Simulation summary

a Ga dangling bond (backed by three N) near the interface of Al2O3 on Al0.25Ga0.75N(0001), 0.9 Å into the Al0.25Ga0.75N from interface 1, the Ga face, (0001), of Al0.25Ga0.75N against Al2O3, total charge 0, reaction: Ga-H + H2O → Ga-OH + H2 | HSE06 + transition-state theory with a kT/h prefactor (remark: one path at one site in one model; the products have a lower arrangement; not checked against measurements) | log10(k_rev/s⁻¹) with zero-point energy correction at 125 °C 3.5 | log10(k_rev/s⁻¹) with zero-point energy correction at 400 °C 7.6
near-interface Si dangling-bond defect (two Ge neighbors, one O neighbor) in HfO2/SiO2/strained Si0.75Ge0.25(001) (lattice-matched in plane to Si), 0.4 Å into the Si0.75Ge0.25 from interface 4, the lower (001) face of Si0.75Ge0.25 against SiO2, total charge +1, reaction: Si-H + H on an anion → bare Si + H2 | HSE06 + transition-state theory with a kT/h prefactor (remark: one path at one site in one model; this method missed its lab check) | log10(k_rev/s⁻¹) with zero-point energy correction at 125 °C 6.2 | log10(k_rev/s⁻¹) with zero-point energy correction at 400 °C 9.2
V_O near the SiO2/Si0.75Ge0.25(001) interface, Si0.75Ge0.25 strained to Si, 0.9 Å into the Si0.75Ge0.25 from interface 1, total charge 0, reaction: Si-Si + H2 → Si-H + H-Si | r²SCAN + transition-state theory with a kT/h prefactor (remark: one path at one site in one model; not checked against measurements) | log10(k_rev/s⁻¹) with zero-point energy correction at 125 °C -11.9 | log10(k_rev/s⁻¹) with zero-point energy correction at 400 °C -1.5
near-interfacial V_O in an amorphous Al2O3/InGa3Zn2O8 bilayer, both layers amorphous, 1.3 Å into the amorphous Al2O3 from interface 2, total charge +2, reaction: H in the O vacancy + H on a nearby anion → the vacancy + H2 | HSE06 + transition-state theory with a kT/h prefactor (remark: one path at one site in one model; not checked against measurements) | log10(k_rev/s⁻¹) with zero-point energy correction at 125 °C 7.2 | log10(k_rev/s⁻¹) with zero-point energy correction at 400 °C 9.8